{"compound": "tetragonal ordered In₀.₅Sc₀.₅N", "space_group": "I4̄2d", "method": "PBE", "hole eff. mass (directional harmonic avg.) [mₑ]": 1.691}
{"compound": "trigonal Ge2 Hf1 O8 Si1", "space_group": "P3", "system": "biaxial ε∥ = +1.2%, (0001) plane", "method": "PBE", "remark": "doubtful", "hole eff. mass (directional harmonic avg.) [mₑ]": 2.748}
{"compound": "6H-silicon carbide", "observed": "hole mass = 1 m_e (6H)", "method": "r2SCAN", "hole eff. mass (directional harmonic avg.) [mₑ]": 0.571}
{"compound": "hexagonal ordered GaSe₀.₅S₀.₅", "space_group": "P6̄m2", "method": "PBE+D3(BJ)", "hole eff. mass (directional harmonic avg.) [mₑ]": 0.296}
{"compound": "orthorhombic ordered Zr₀.₂₅Ti₀.₇₅O₂", "space_group": "C222", "system": "uniaxial strain ε = +0.5% along [010]", "method": "rev-vdW-DF2", "remark": "doubtful", "hole eff. mass (directional harmonic avg.) [mₑ]": 2.645}
{"compound": "monoclinic Hg2 Te3 Zn1", "space_group": "C2", "system": "+2% biaxial (001) strain at constant perpendicular cell length", "method": "RPBE+D3", "remark": "doubtful", "hole eff. mass (directional harmonic avg.) [mₑ]": 0.555}
{"compound": "rhombohedral Li1 Nb1 S3", "space_group": "R3c", "system": "biaxial ε∥ = -1.5%, (0001) plane", "method": "r2SCAN+D3(BJ)-ATM", "hole eff. mass (directional harmonic avg.) [mₑ]": 0.721, "strain energy Es [meV/atom]": 2.710, "direction-averaged in-plane stress σip (positive for tension) [GPa]": -1.540}
{"compound": "ScGaAlN3", "space_group": "Cc", "method": "PBEsol", "remark": "doubtful", "hole eff. mass (directional harmonic avg.) [mₑ]": 1.832}